Calculations on InYOSe in Pmm2 with MACE-MPA-0 (machine-learned potential) yield a formation energy of -1.65 eV per atom.

With LDA, we obtain for CoRhNi2Cu2 in Pmm2 (1 + 1 superlattice) (remark: doubtful: it includes the strain energy of another functional's geometry) a formation energy of 0.11 eV per atom.

Calculations on Cu2InSb in Pmn21 with LDA yield a formation energy of 0.05 eV per atom.

With vdW-DF-C09, we obtain for Ni2LaGe2 in I4/mmm a formation energy of -0.69 eV per atom.

With PBE+D3(BJ), we obtain for a 2D sheet of ordered In0.5Ga0.5S a formation energy of -0.57 eV per atom.

Calculations on cubic perovskite AgMgF3 with PBE yield a formation energy of -2.50 eV per atom.

Calculations on ordered AlSb0.5As0.5 in P-4m2 (superlattice with a 1 + 1 repeat) with PBE+D3(BJ) yield a formation energy of -0.22 eV per atom.

Calculations on Al3Ga3P2As4 in Pmn21 (2 + 2 superlattice) with MACE-MPA-0 (machine-learned potential) yield a formation energy of -0.45 eV per atom.

With PBE, we obtain for α-MoSi2 in I4/mmm a formation energy of -0.49 eV per atom. Experimentally, it has a formation enthalpy of -131.5 kJ/mol, or -0.4543 eV/atom (tetragonal).

Calculations on AlCuNiMo in Pmmm with LDA (remark: doubtful: it includes the strain energy of another functional's geometry) yield a formation energy of -0.05 eV per atom.

Calculations on Ga2NAs in P3m1 with PBEsol yield a formation energy of -0.11 eV per atom.

With SevenNet-0+D3(BJ) (machine-learned potential), we obtain for ordered W0.5Mo0.5Se2 in P-6m2 a formation energy of -0.70 eV per atom.